Formula	Symmetry	Case	Theory	Surface energy [J/m²]
orthorhombic SnO(SO₄)	Pnna	(211) slab	r²SCAN	0.75
(401̄) monoclinic KNiCr₄S₈ surface	C2/m	-	r²SCAN	0.64
(110) monoclinic Sn₇OsSi₁₆O₄₈ surface	P2	-	r²SCAN	1.10
(001) monoclinic ordered W₀.₅Mo₀.₅O₃ surface	P2₁/c	-	r²SCAN+U	0.35